DFT results

1. CaCdF<sub>6</sub>Tl<sub>2</sub> (No. 123): r2SCAN+rVV10 volume 16.5 Å³ per atom
2. N<sub>4</sub>ReTi<sub>2</sub> (No. 129): DFT-PBEsol bulk modulus 261 GPa
3. Mg4InGa7Te16 (P1): DFT-r2SCAN formation energy -0.59 eV per atom
4. V48Ga15BC16 (Pmm2): DFT-r2SCAN bulk modulus 199 GPa
5. Cu<sub>33</sub>Y<sub>4</sub> (No. 164), (10-11) facet: DFT-r2SCAN surface energy 1.54 J/m²
6. CoCuGa<sub>2</sub>Ge (No. 156): DFT-r2SCAN density 7.89 g/cm³, energy above competing phases 68 meV/atom, cohesive energy 3.70 eV/atom, states at Fermi level 0.28 per eV per atom
7. HgIn<sub>4</sub>Se<sub>8</sub>Zn (No. 216): r2SCAN+rVV10 density 6.30 g/cm³, energy above competing phases 23 meV/atom, cohesive energy 3.11 eV/atom
8. Ac<sub>3</sub>O<sub>7</sub>V (No. 173): DFT-r2SCAN net magnetic moment 0.00 μB per atom
9. F<sub>5</sub>GaZn (No. 15), (100) facet: DFT-r2SCAN surface energy 0.56 J/m²
10. B<sub>3</sub>Ba<sub>2</sub>N<sub>6</sub>Na<sub>2</sub>Y (No. 69), (001) facet: DFT-r2SCAN ionization potential 2.41 eV
11. BaIn<sub>4</sub>O<sub>7</sub> (No. 15): DFT-HSE06 calculated least direct gap 3.06 eV, calculated band gap with spin-orbit coupling 3.06 eV
12. Mg<sub>5</sub>PbPd<sub>5</sub>Rh (No. 119), (116) facet: DFT-r2SCAN work function 4.17 eV